formula & symmetry & system & functional & computed band gap [eV] \\
\hline
Hf$_{3}$BN$_{2}$ & Immm, no. 71 & - & HSE03 & 0.00 \\
TiHfMoC3 & Imm2 & - & HSE12s & 0.00 \\
Cs$_{2}$Ge$_{2}$O$_{3}$ & R-3m, no. 166 & lattice parameters set to Cs$_{2}$Sn$_{2}$O$_{3}$ values & r2SCAN0 & 2.11 \\
SrTiPt$_{2}$Sn & I-4m2, no. 119 & - & r2SCAN & 0.00 \\